Computed values

Compound	Space group	Theory	Remark	Total magnetic moment per atom [μ_B/atom]	experiment
Pa3CeC4	P4/mmm	r2SCAN+rVV10	-	0.00	-
MgPbO3	R-3	DFT (r2SCAN)	-	0.00	-
Sc3GeN3	P21/m	DFT (r2SCAN)	-	0.00	-
Sm6Ge3Se14	P3	r2SCAN+rVV10	4f moments left out	0.00	-
Ta4Mo3PtC2N4	P-6m2	DFT (PBEsol)	-	0.00	-
SrNaHO	Amm2	DFT (r2SCAN)	-	0.00	-
PbHf2	P63/mmc	DFT (r2SCAN)	-	0.00	-
Ga5NiSc	P4/mmm	DFT (r2SCAN)	-	0.00	-
CuIr4MnBa4	P2/m	DFT (r2SCAN)	-	0.00	-
MoTe2	P-62c	r2SCAN+rVV10	-	0.00	-
CdPoO3	R3c	DFT (r2SCAN)	-	0.00	-
Al2NiO	P-4m2	DFT (r2SCAN)	-	0.01	-
Al11Mo14B14	Cmmm	DFT (r2SCAN)	-	0.00	-
CaBa	P4/mmm	DFT (r2SCAN)	-	0.00	-
Sn3SrO4	P-62c	hybrid DFT (HSE06)	-	0.00	-
Ni9Si	Cmmm	DFT (r2SCAN)	-	0.51	-
Al2SrTe4	Fddd	r2SCAN+rVV10	-	0.00	-
Mg4Ti3O10	P-1	hybrid DFT (HSE06)	-	0.00	-
MnLiKAs2O6	P21	r2SCANh	-	0.00	-
Rh4FeMn2Sb	I4/mmm	DFT (r2SCAN)	-	1.84	-
Cu2ReCl6	R-3	r2SCAN+rVV10	-	0.00	-
BaNiGeO	P4/nmm	r2SCAN+rVV10	the magnetic order is undecided	0.03	-
AlNbCo2	P63/mmc	DFT (r2SCAN)	-	0.00	AlNbCo2 (L2_1, Fm-3m): saturation moment per atom 0.338 μB
Zn8Ta7O24(PO4)	Pm	r2SCANh	-	0.00	-